Simulation summary

Within HSE06 hybrid DFT, Cu2CoI4 in I-42m, #121 is found to have a calculated band gap of 2.53 eV.
Within LDA (VWN), ZnF2 in R-3m is found to have a calculated band gap of 3.68 eV. Measurements on ZnF2 (P42/mnm) find a band gap of 7.0 eV.
Within vdW-DF3-opt1, Zr3S4Se2 in P31m, #157 is found to have a calculated band gap of 0.51 eV.
Mg3Cd3Se2Te4 in P3m1, #156 (biaxially strained by +0.5% in the (0001) plane) was studied in LMBJ, where its calculated band gap equals 1.99 eV.